aqueous-phase scission of the silicon–oxygen bond in Si(OSiH3)3-OSiH3 (a molecular model for SiO2) by the H2F3⁻ ion, 1 M etchant, 3 more waters treated explicitly, associative channel / r2SCAN-D4/SMD//B3LYP-D4 (remark: this method missed its lab check; the change with temperature is unreliable) / log10 k (Eyring, per bond, k in s⁻¹, 80 °C, 1 M etchant): 3.4
bond-breaking attack by aqueous H2O2, whose O–O bond stays intact, on the Ga–O bond of the Ga-silicate model cluster Ga(OH)2(H2O)–OSi(OH)3, 3 additional explicit water molecules, 1 M etchant, pathway in which the metal first binds the incoming group / ωB97M-V/C-PCM//B3LYP-D4 (remark: this method missed its lab check; the change with temperature is unreliable; the metal has fewer neighbors than in many solids, so may react far more easily than its film; the metal may hold too few waters; ωB97M-V's barriers on metals are below measured ones; forms with a further bridge, which can be much lower, were left out) / log10 k (Eyring, per bond, k in s⁻¹, 80 °C, 1 M etchant): 6.1
the aqueous cleavage of the Ge-Si bond of GeH2(SiH3)-SiH3 (a cluster model of SiGe) by HF, 2 further explicit waters, etchant at 1 mol/L, direct path with no adduct / ωB97M-V/C-PCM//B3LYP-D4 (remark: this method missed its lab check; the change with temperature is unreliable; ωB97M-V's barriers for Ge and SiGe are far above those from measured etch rates) / log10 k (Eyring, per bond, k in s⁻¹, 80 °C, 1 M etchant): -19.5
HF-induced splitting of ScCl2(H2O)-NHSc(OH)2(H2O) (ScN model cluster) at its Sc–N bond with H3O⁺ as co-reactant under aqueous conditions, 3 more waters included explicitly, 1 mol dm⁻³ etchant with its components already associated, metal first takes up the new ligand / r2SCAN-D4/SMD//B3LYP-D4 (remark: this method missed its lab check; the change with temperature is unreliable; a structure keeps a stray imaginary mode; rough, as its top isn't a saddle; the metal has fewer neighbors than in many solids, so may react far more easily than its film; the metal may hold too few waters; ωB97M-V's barriers on metals are below measured ones; forms with a further bridge, which can be much lower, were left out) / decadic logarithm of the Eyring–Polanyi rate per bond in s⁻¹ at 80 °C with the pre-formed etchant complex at 1 mol dm⁻³: 3.7
Si-Si scission by F⁻(aq) (Si model cluster: SiF3-SiH(SiH3)2), 1 M etchant, 3 more waters treated explicitly, associative channel / PBE0-D3(BJ)/SMD//B3LYP-D4 (remark: this method missed its lab check; the change with temperature is unreliable) / log10 k (Eyring, per bond, k in s⁻¹, 80 °C, 1 M etchant): 4.0
reaction in water in which peracetic acid oxidizes the Si–Si bond of Si(OH)3–SiH2OH (a molecular model of silicon), explicit solvation by 3 extra waters, 1 molar etchant, oxidation in more than one elementary step / r2SCAN-D4/SMD//B3LYP-D4 (remark: this method missed its lab check; the change with temperature is unreliable; a lower path may exist) / log10 k (Eyring, per bond, k in s⁻¹, 80 °C, 1 M etchant): 1.0
aqueous-phase scission of the silicon–oxygen bond in Si(OH)2F-OSiH3 (a molecular model for SiO2) by H3PO4, etchant 1 mol dm⁻³, 1 additional explicit solvent water, associative mechanism / DLPNO-CCSD(T)/CBS//B3LYP-D4 plus ωB97M-V/SMD solvation (remark: this method missed its lab check; the change with temperature is unreliable) / log10 k (Eyring, per bond, k in s⁻¹, 80 °C, 1 M etchant): 1.2 / log10 k (Eyring, per bond, k in s⁻¹, 160 °C, 1 M etchant): 1.4
Mo–O bond cleavage in MoO2(OH)-OMoO2OH (a cluster model of MoO3) by aqueous NH2OH attacking through its O atom, 3 additional explicit water molecules, 1 M etchant, pathway in which the metal first binds the incoming group / LC-ωPBE-D3(BJ)/SMD//B3LYP-D4 (remark: this method missed its lab check; the change with temperature is unreliable; the metal has fewer neighbors than in many solids, so may react far more easily than its film; the metal may hold too few waters; ωB97M-V's barriers on metals are below measured ones; forms with a further bridge, which can be much lower, were left out) / log10 k (Eyring, per bond, k in s⁻¹, 80 °C, 1 M etchant): 7.5
aqueous-phase scission of the silicon–oxygen bond in Si(OH)3-OSi(OH)3 (a molecular model for SiO2) by H3PO4, 1 M etchant, 4 more waters treated explicitly, associative channel / PBE0-D3(BJ)/SMD//B3LYP-D4 (remark: this method missed its lab check; the change with temperature is unreliable) / log10 k (Eyring, per bond, k in s⁻¹, 80 °C, 1 M etchant): 1.6 / log10 k (Eyring, per bond, k in s⁻¹, 160 °C, 1 M etchant): 1.4
the aqueous cleavage of the Zr-O bond of ZrF3-OSi(OH)3 (a cluster model of a silicate of Zr) by acid hydrolysis with H3O⁺, 3 further explicit waters, etchant at 1 mol/L, hydrolysis / r2SCAN-D4/SMD//B3LYP-D4 (remark: this method missed its lab check; the change with temperature is unreliable; B3LYP-D4 and ωB97M-V disagree, so the saddle may be misplaced; the metal has fewer neighbors than in many solids, so may react far more easily than its film; the metal may hold too few waters; ωB97M-V's barriers on metals are below measured ones; forms with a further bridge, which can be much lower, were left out) / log10 k (Eyring, per bond, k in s⁻¹, 80 °C, 1 M etchant): 10.8 / log10 k (Eyring, per bond, k in s⁻¹, 160 °C, 1 M etchant): 11.2
aqueous-phase B–O bond scission by H2O in the B(OH)2–OSi(OH)3 cluster model of borosilicate glass, associative mechanism, in pure water, 6 extra water molecules treated explicitly / r2SCAN-D4/SMD//B3LYP-D4 (remark: this method missed its lab check; the change with temperature is unreliable) / base-10 logarithm of the per-bond Eyring rate (s⁻¹) in neat water at 80 °C: 6.6 / base-10 logarithm of the per-bond Eyring rate (s⁻¹) in neat water at 160 °C: 5.9
HCl-assisted H2O2 oxidation of the Si–H bond in Si(SiH3)2(OH)-H in water (Si cluster model), 3 additional explicit water molecules, 1 M preassociated etchant, stepwise oxidation / LC-ωPBE-D3(BJ)/SMD//B3LYP-D4 (remark: this method missed its lab check; the change with temperature is unreliable) / decadic logarithm of the Eyring–Polanyi rate per bond in s⁻¹ at 80 °C with the pre-formed etchant complex at 1 mol dm⁻³: -6.1